First-principles data

## model ruthenium native oxide, disordered RuO2 on Ru(0001), OH density 3.8 per nm², reaction pyridine → C5H5N* (in which its C bonds to the surface's O), 1.57 nm² supercell
rev-vdW-DF2//r2SCAN+rVV10 results
remark: r2SCAN+rVV10 missed its lab check on barriers; a higher saddle may lie on the way; includes a rearrangement of the surface; its electronic state is in doubt; one patch of a glass that a learned potential made
activation barrier relative to the adsorbed state: 1.93 eV

## the reaction cyclo[CH(SiCl3)CHCHCHCH]* → (Cp)* + SiCl3* on Si-terminated NbSi2(10-12)
harmonic transition-state theory on rev-vdW-DF2 results
remark: this method missed its lab check on barriers
log10(k1/s⁻¹), forward step, T = 200 °C: -1.9
log10(k1/s⁻¹), forward step, T = 300 °C: 0.7
log10(k1/s⁻¹), forward step, T = 400 °C: 2.5
log10(k_rev/s⁻¹) at 300 °C, per site at unit coverages: -3.2
common logarithm of the reaction probability per molecule striking the surface from the gas at 300 °C: -6.8

## TiF4 adsorbed on Ir(111), with a quarter layer of O in fcc hollows (2×2), coverage 0.98 per nm², intact
r2SCAN+rVV10 results
remark: partly dissociated, with a bond stretched by over 18%; a bond of the surface opens
shortest F_ads–Ir_surf bond distance: 2.06 angstrom
shortest Ti_ads–O_surf bond distance: 1.77 angstrom
largest change in Ti-F bond length on adsorption: 0.330 angstrom

## HCl + SiH(SiH3)3 reaction yielding SiHCl(SiH3)2 + SiH4 in water, undissociated solutes at 1 mol L⁻¹ in pure water, no explicit solvent molecules
ωB97M-V/SMD//B3LYP-D4 results
remark: checked against only a few measurements
reaction Gibbs energy ΔrG at 25 °C: -77.0 kJ/mol
electronic energy change of the reaction: -73.9 kJ/mol

## intermediate in the gas-phase ligand metathesis RhCl3 + Al(CH3)3 → Rh(CH3)Cl2 + Al(CH3)2Cl, spin singlet, new bonds made and old ones not yet broken, off-path
PBE0-D3(BJ)//ωB97X-D3(BJ) results
remark: not checked against measurements; a ground state's spin is unsure
ΔH_298 with respect to the isolated reactants: -191.4 kJ/mol

## an isolated pair of neutral V and Os atoms, lowest electronic state found, relative to the separate atoms
scalar-relativistic MP2 results
remark: not checked against measurements; lacks spin-orbit coupling, which matters here
pair potential V(r) at r = 1 Å: 121.9 eV
pair potential V(r) at r = 1.1 Å: 68.21 eV

## Al(iPr-amd)(C2H5)2 adsorbed on Al-terminated θ-CuAl2(001), iPr-amd: N,N'-diisopropylacetamidinate
detailed balance with unit sticking on r2SCAN+rVV10//rev-vdW-DF2 results
remark: the same calculation in rev-vdW-DF2 missed its lab check on binding energies
log10 k_des (s⁻¹) at 200 °C: 10.4
log10 k_des (s⁻¹) at 300 °C: 12.5
log10 k_des (s⁻¹) at 400 °C: 13.9

## electron-impact cracking of CrOCl4 gas to CrCl4⁺ + O + 2e⁻
r2SCAN-D4//ωB97X-D3(BJ) results
remark: not checked against measurements
thermochemical reaction threshold ΔE(0 K): 12.35 eV

## α-cristobalite SiO2(101) with 4.9 F per nm², recoil ejection of F from the surface, kick 25° from the outward normal at a random open azimuth to the F atom, which has 1 F-Si bond to the surface and is outermost, 1.63 nm² cell at 0 K, one trajectory after a recoil of 8.116 eV
r2SCAN molecular dynamics results
pull-back force on F at 7.41 fs: 4.73 eV/Å
pull-back force on F at 15.56 fs: 3.42 eV/Å
pull-back force on F at 26.57 fs: 1.60 eV/Å
pull-back force on F at 43.82 fs: 0.63 eV/Å
pull-back force on F at 61.56 fs: 0.31 eV/Å

## hexagonal GaN, W in an interstitial position, spin-polarized, total moment 0 μB at charge state +6 and 1 μB at charge state +5, not the lowest-energy structure but a metastable one at charge state +5
HISS results
remark: the same atoms are lower as another defect; an unsure charge correction; such values missed their lab check
PL FWHM (0 K, electron capture, initial charge +6): 0.45 eV

## beta-Si3N4, vacancy on the Si sublattice paired with an O-on-N substitution, ground-state configuration in each charge state
DD-r2SCAN results
remark: not checked against measurements
Ω_rel for q = -3 with EF at the valence-band maximum: 4.1 Å3
relaxation volume in charge state -3 with the Fermi level at the conduction band minimum: -2.7 Å3
strain derivative of the defect formation energy, dE_f/dε, for biaxial tension in the (001) plane, q = -3, EF at the VBM: -45 meV/%
dE_f/dε for uniaxial stress ∥ [100] (ε > 0 in tension, q = -3, EF = E_VBM, min. over orientations): -75 meV/%
upper limit over orientations of the formation energy vs. tensile strain slope, uniaxial stress along [100], charge -3, Fermi energy at the valence band edge: 51 meV/%

## the reaction CH2N* → HCN* + H* on Si-terminated CoSi2(111)
optB88-vdW//rev-vdW-DF2 results
remark: the same calculation in rev-vdW-DF2 missed its lab check
activation barrier relative to the adsorbed reactant: 1.29 eV

## the reaction W(CH3)* → W* + CH3* on Si-terminated tetragonal WSi2(112)
rev-vdW-DF2 results
remark: the saddle has no imaginary mode on a rigid slab; an earlier saddle may be higher
dTS(W-C), breaking bond: 3.22 angstrom
Q_ads^TS (Bader, net): -0.72 e
zero-point energy contribution to the forward activation barrier: 0.04 eV

## second intermediate in the aqueous cleavage of the Ge-O bond of Ge(OH)3-OSiH3 (a cluster model of SiGe's oxide) by HF, 3 further explicit waters, etchant at 1 mol/L, associative path; at this point: adduct
B3LYP-D4/C-PCM results
r(Ge–O_leaving): 2.016 angstrom
new Ge–F bond length: 1.840 angstrom
angle subtended at the central atom by the added group and the leaving group: 176 degrees

## Ge in Fd-3m, As on Ge's site at the intrinsic stacking fault on (111), charge +1, relative to its site in the bulk
PBEsol on rescaled r2SCAN geometries (VASP) results
remark: not checked against measurements
site energy at 0.4 Å from the fault center (hexagonal stacking): -0.032 eV
site energy at 2.9 Å from the fault center (hexagonal stacking): -0.017 eV

## Ti2AlN in P63/mmc, H hopping between interstitial positions, over-barrier hopping only, D_min direction [001]
r2SCAN + harmonic transition-state theory results
remark: not checked against measurements
log10 of the diffusion coefficient in m²/s at 100 °C: -46.5
log10 of the diffusion coefficient in m²/s at 400 °C: -28.0
log10 of the diffusion coefficient in m²/s at 800 °C: -19.5
apparent activation energy of the diffusion coefficient at 400 °C: 3.06 eV
log₁₀ of the diffusivity prefactor in m²/s at 400 °C: -5.1

## Al(C2H5)Cl2 adsorbed on the Al/Rh-terminated RhAl(110) surface
rev-vdW-DF2 results
smallest bond length between Al of the adsorbate and Rh of the surface: 2.43 angstrom
shortest Al(adsorbate)–Al(surface) bond length: 2.96 angstrom
smallest bond length between Cl of the adsorbate and Rh of the surface: 2.58 angstrom
smallest bond length between Cl of the adsorbate and Al of the surface: 2.46 angstrom
intra-adsorbate Al–C bond length: 1.97 angstrom
adsorbate C–C bond length: 1.53 angstrom

## gaseous Al(CF3)Cl, name: chloro(trifluoromethyl)aluminium
ωB97M-V without VV10//ωB97X-D3(BJ) results
remark: not checked against measurements
static isotropic electronic polarizability α_iso: 9.39 Å3

## clean (100) surface of TiN, Hf atom (bonded to 4 F, and to N of the surface) of intact adsorbed HfF4, surface coverage 0.86 nm⁻²
r2SCAN ΔSCF on r2SCAN+rVV10 geometries results
remark: its lab check passed, but had no case like this; its calibration, in a metal, may not carry over; less sure for a transition metal in a compound
Hf 4f7/2 core-level binding energy (CLBE, Fermi-level reference, aligned to one measured peak): 16.56 eV

## interstitial fluorine in an a-HfO2 stack contacted on both sides by TiN(001) electrodes, with an O excess of 5.2 nm⁻², 8.8 Å from the electrode surface plane at interface 1, inside amorphous HfO2, 8.6×10¹³ cm⁻²
LAK results
remark: one site in one model; only one void was searched; not checked against measurements
formation energy with the electron reservoir at the electrode Fermi level and F2 molecules as the atomic reservoir: -3.36 eV

## diamond cubic Si, Mn in an interstitial position, net magnetization 4 μB (q = +1), 3 μB (q = 0)
r2SCAN + one-dimensional multiphonon theory with HSE06 coupling results
remark: from an extrapolated curve; other routes probably dominate; such values missed their lab check badly, and real capture can be far faster
direct non-radiative multiphonon capture cross-section for holes at room temperature, defect initially in charge state 0: 6.9e-21 cm²

## a free-standing (001) film of 4 cation layers cut from tetragonal (P42/nmc) Hf0.5Zr0.5O2, indexed on a 3.6 × 3.6 × 5.2 Å cell, Hf and Zr in alternate planes, in-plane lattice relaxed, with areas as cut, bare
HSE06 on r2SCAN+rVV10 geometries results
remark: not checked against measurements; the film left that phase as it relaxed, and what it became depends on the search; the k-mesh can miss a band edge
ionisation potential averaged over the two faces: 9.25 eV
average electron affinity (EA) of the top and bottom surfaces: 3.50 eV
calculated Eg (counting any surface states): 5.75 eV

## gas-phase reaction VCp2 → VCp + Cp
a collision-limit estimate on ωB97M(2)//PBE0-D3(BJ) results
remark: not checked against measurements
upper bound on log10(k∞/s⁻¹) at 200 °C: -35.5
upper bound on log10(k∞/s⁻¹) at 300 °C: -25.7
upper bound on log10(k∞/s⁻¹) at 400 °C: -18.8

## hydroxylated m-ZrO2(-111) surface (4.5 bridging OH/nm²), bis(ethylcyclopentadienyl)ruthenium adsorbed on a full inhibitor layer of butanal (bound by butanal + H* → C4H9O*; 3.0 per nm²), less one molecule per cell,, 1.33 nm² supercell
transition-state theory on rev-vdW-DF2//r2SCAN+rVV10 results
remark: not checked against measurements; with estimated vibrations
activation energy for molecular desorption from the Arrhenius equation at 250 °C: 0.83 eV
log10(k_des/s⁻¹) for molecular desorption at 150 °C: 8.3
log10(k_des/s⁻¹) for molecular desorption at 250 °C: 10.2
log10(k_des/s⁻¹) for molecular desorption at 350 °C: 11.5

## the reaction Ta(CH3)2* → Ta(CH2)(CH3)* + H* on Al-terminated Al3Ta(110)
harmonic transition-state theory on optB88-vdW//rev-vdW-DF2 results
remark: the same calculation in rev-vdW-DF2 missed its lab check on barriers; the barrier may be too low, as DFT didn't follow the whole path
log10(k1/s⁻¹), forward step, T = 200 °C: 6.4
log10(k1/s⁻¹), forward step, T = 300 °C: 7.4
log10(k1/s⁻¹), forward step, T = 400 °C: 8.2
log10(k_rev/s⁻¹) at 300 °C, per site at unit coverages: 10.1

## 4H-SiC in P63mc, C on Si's site next to a vacancy of Si, 4H polytype, charge -2, spin 1, on the hexagonal site of Si and the quasi-cubic site of Si, about C1 symmetry, nucleus: C with 3 Si at 1.82 to 1.83 Å, 3.42 Å from the atom with the most spin
PBEsol on HSE06 geometries results
carbon-13 contact hyperfine coupling: 38.9 MHz
dipolar ¹³C hyperfine coupling constant T (A∥ = a_iso + 2T): 20.4 MHz
Voronoi atomic spin population ρ: 0.473 electrons

## InGaZnO4 (amorphous, low density, 4.75 g/cm³), In atom (bonded to 5 O; to 4 O without the defect; 3.20 Å from the defect) at interstitial H (charge -1; as a hydroxyl; nearest metals Zn at 2.6 Å, In at 2.7 Å, Ga at 2.7 Å, Zn at 2.8 Å and Ga at 2.9 Å)
DFT-r2SCAN results
remark: such values missed their lab check, which had only other elements; a learned potential made the glass; metals trap two of the electrons, and in HSE06 such forms are almost never as stable as charge +1; includes a lasting rearrangement of the glass
¹¹⁵In quadrupole coupling C_Q (eQV_zz/h): -151 MHz
electric field gradient asymmetry parameter: 0.50

## δ-Ni2Si(100) slab in which one Si atom 0.6 Å below the Ni-terminated surface is replaced by F, axis convention b < a < c, F relaxes away from the substitutional site
rev-vdW-DF2 results
remark: this method missed its lab check on pure metals; the clean slab may be magnetic
substitution energy of F for Si (F referenced to gas-phase HF minus ½ H2, Si to solid Si): 1.87 eV

## amorphous gallium zinc oxide with an atomic Ga:Zn ratio of 5:1, O atom (bonded to 3 Ga; 3.29 Å from the defect) at an O vacancy holding one H (charge -1; as H on metal; the missing O was bonded to 2 Ga and 1 Zn; nearest metals Ga at 1.2 Å, Ga at 1.8 Å, Zn at 2.5 Å, Ga at 3.3 Å and Ga at 3.3 Å)
LAK on r2SCAN geometries results
remark: such values missed their lab check; a learned potential made the glass; metals trap two of the electrons, and in HSE06 such forms are almost never as stable as charge +1
¹⁷O quadrupolar coupling constant C_Q: 4.77 MHz

## gas-phase dissociative ionization e⁻ + ZrF2(NMe2)2 → ZrF2(NMe2)⁺ + NMe2 + 2 e⁻
PBE0-D3(BJ)//ωB97X-D3(BJ) results
remark: not checked against measurements
thermochemical reaction threshold ΔE(0 K): 10.30 eV

## SiBr3CH3* on Si-terminated TiSi2(021) (C49 phase, cell with a < c < b)
detailed balance with unit sticking on optB88-vdW//rev-vdW-DF2 results
remark: the same calculation in rev-vdW-DF2 missed its lab check on binding energies
log10 k_des (s⁻¹) at 200 °C: 11.5
log10 k_des (s⁻¹) at 300 °C: 12.3
log10 k_des (s⁻¹) at 400 °C: 12.9

## gas-phase oxidative addition MoCp2 + H2O → MoHCp2(OH)
ωB97M-V//ωB97X-D3(BJ) results
remark: this method missed its lab check on transition metals' reaction enthalpies
reaction enthalpy ΔHr (298 K): -63.8 kJ/mol
Gibbs free energy of the products relative to the reactants at 100 °C and 1 bar: 2.1 kJ/mol
Gibbs free energy of the products relative to the reactants at 200 °C and 1 bar: 19.0 kJ/mol
Gibbs free energy of the products relative to the reactants at 300 °C and 1 bar: 35.8 kJ/mol
Gibbs free energy of the products relative to the reactants at 400 °C and 1 bar: 52.2 kJ/mol